Compound, Symmetry, System, Functional, Remark, Result
titanium manganese selenide Ti4MnSe8, #166, "substitutional Pb on the Ti site (site 2 of 2), substituted fraction x = 1/16", PBEsol, -, average DOS within approximately ±0.4 eV of the Fermi level 0.499 states/eV per atom; highest spin moment of any atom 4.033 μB
NiCu5Al4 intermetallic, #8, "neutral antisite Al on the Cu sublattice (next to 6 Al, 4 Cu and 2 Ni), 30 atoms per supercell", r2SCAN, -, average DOS within approximately ±0.4 eV of the Fermi level 0.274 states/eV per atom
niobium molybdenum selenide NbMo2Se6, -, "neutral antisite Nb on the Mo sublattice (site 2 of 2) in a sheet, 27 atoms per supercell", PBEsol, -, average DOS within approximately ±0.4 eV of the Fermi level 0.502 states/eV per atom; total spin moment ms of the cell 0.000 μB; highest spin moment of any atom 0.000 μB
La6RuNi4Al3Sn, #187, "neutral antisite Ru on the Ni sublattice (12-fold site), 30 atoms per supercell", vdW-DF-cx, "doubtful: the average over energy may be far from the value at the Fermi level itself, and can even change the other way", average DOS within approximately ±0.4 eV of the Fermi level 0.916 states/eV per atom
indium selenide In5Se8, #119, "neutral Se monovacancy (3-fold site), 26 atoms per supercell", LDA, -, average DOS within approximately ±0.4 eV of the Fermi level 0.181 states/eV per atom
Au3Cu intermetallic, #221, "substitutional Hf on the Au site, dopant: Hf, 8.33%", r²SCAN+D3(BJ)-ATM, -, average DOS within approximately ±0.4 eV of the Fermi level 0.373 states/eV per atom
titanium niobium carbide TiNb2C2, #15, "substitutional Zr on the Ti site, substituted fraction x = 1/6", r²SCAN+SOC, -, average DOS within approximately ±0.4 eV of the Fermi level 0.486 states/eV per atom
ZrCo4Pd intermetallic, #216, "neutral antisite Zr on the Pd sublattice, 24 atoms per supercell", HISS, -, average DOS within approximately ±0.4 eV of the Fermi level 0.299 states/eV per atom; electron spin polarization in an energy window around EF 20.25 %; total spin moment ms of the cell 24.01 μB; highest spin moment of any atom 1.954 μB
Al8C3N4, #166, -, r²SCAN+D4, -, average DOS within approximately ±0.4 eV of the Fermi level 0.082 states/eV per atom
Ti2AlC, R3m, -, HSE06, -, average DOS within approximately ±0.4 eV of the Fermi level 0.288 states/eV per atom
gold zinc silver antimonide Au10ZnAgSb2, #139, -, r2SCAN, -, average DOS within approximately ±0.4 eV of the Fermi level 0.377 states/eV per atom; Au5AgSb–Au5ZnSb mixing energy (P4/mmm endmembers as reference) 1.547 meV atom⁻¹
Cu5Se2O, P21/m, -, LDA, -, average DOS within approximately ±0.4 eV of the Fermi level 0.383 states/eV per atom
Ag2SnSb, P21/m, "neutral Sn-on-Ag antisite (site 2 of 2), 32-atom cell", r²SCAN-L, -, average DOS within approximately ±0.4 eV of the Fermi level 0.385 states/eV per atom
B2 MnPd, Pm-3m, "Cr substituting for Mn, 1 in 16", r2SCAN, -, average DOS within approximately ±0.4 eV of the Fermi level 0.476 states/eV per atom; electron spin polarization in an energy window around EF -4.47 %; total spin moment ms of the cell 0.288 μB; highest spin moment of any atom 4.283 μB
Zr2Ta2MoC5, Imm2, -, r²SCAN+SOC, -, average DOS within approximately ±0.4 eV of the Fermi level 0.330 states/eV per atom
Ti6N5, C2/m, "neutral N vacancy (site 2 of 3), 33-atom cell", r2SCAN, -, average DOS within approximately ±0.4 eV of the Fermi level 0.448 states/eV per atom
La5Cu4P4O4Cl2, I4/mmm, -, vdW-DF3-opt1, -, average DOS within approximately ±0.4 eV of the Fermi level 0.172 states/eV per atom
Nb2WCN2, #187, "neutral Nb monovacancy, 24 atoms per supercell", PBEsol, -, average DOS within approximately ±0.4 eV of the Fermi level 0.246 states/eV per atom
Au2AgAl, P4/mmm, "neutral Ag vacancy, 32-atom cell", HSE06, -, average DOS within approximately ±0.4 eV of the Fermi level 0.248 states/eV per atom
epsilon-Fe5Al8, -, "substitutional Ru on the Fe site (13-fold site), substituted fraction x = 1/10", MS1, -, average DOS within approximately ±0.4 eV of the Fermi level 0.345 states/eV per atom; electron spin polarization in an energy window around EF -34.56 %; total spin moment ms of the cell 16 μB; highest spin moment of any atom 2.355 μB
Ir2PtCuAl8 intermetallic, #89, "neutral antisite Pt on the Ir sublattice (next to 8 Al and 2 Cu), 24 atoms per supercell", LDA, -, average DOS within approximately ±0.4 eV of the Fermi level 0.424 states/eV per atom
ZrTiPdIn, P4mm, -, MVS, -, average DOS within approximately ±0.4 eV of the Fermi level 0.993 states/eV per atom
Sc4Pd2AuAg intermetallic, #166, "neutral antisite Pd on the Au sublattice, 32 atoms per supercell", TM, -, average DOS within approximately ±0.4 eV of the Fermi level 0.812 states/eV per atom
Sr3CaAl8, P3m1, "Pb substituting for Al (site 1 of 4), 1 in 24", optB88-vdW, -, average DOS within approximately ±0.4 eV of the Fermi level 0.488 states/eV per atom
HfPdNiAl, P-3m1, -, HSE06, -, average DOS within approximately ±0.4 eV of the Fermi level 0.402 states/eV per atom
Ca3Mg2Au3 intermetallic, #162, "neutral antisite Ca on the Au sublattice, 48 atoms per supercell", HSE06, -, average DOS within approximately ±0.4 eV of the Fermi level 0.450 states/eV per atom
tau-manganese aluminum, #123, "substitutional Au on the Mn site, substituted fraction x = 1/16", mBEEF, -, average DOS within approximately ±0.4 eV of the Fermi level 0.534 states/eV per atom; electron spin polarization in an energy window around EF -38.92 %; highest spin moment of any atom 3.038 μB
calcium platinum palladium phosphide Ca2Pt6Pd2P, #8, -, r2SCAN, -, average DOS within approximately ±0.4 eV of the Fermi level 0.466 states/eV per atom
yttrium platinum arsenide YPt3As, #107, "substitutional Ni on the Pt site (8-fold site), substituted fraction x = 1/15", HSE06, -, average DOS within approximately ±0.4 eV of the Fermi level 0.357 states/eV per atom
Pt4NiCuAl9 intermetallic, #8, "neutral Al monovacancy (site 8 of 9), 45 atoms per supercell", r²SCAN+rVV10+SOC, -, average DOS within approximately ±0.4 eV of the Fermi level 0.427 states/eV per atom
Nb2Zn3Ga intermetallic, #166, -, r2SCAN, -, average DOS within approximately ±0.4 eV of the Fermi level 0.406 states/eV per atom
hafnium tantalum selenide Hf3TaSe8, -, "neutral Se monovacancy (site 4 of 4) in a sheet, 36 atoms per supercell", r2SCAN, -, average DOS within approximately ±0.4 eV of the Fermi level 0.264 states/eV per atom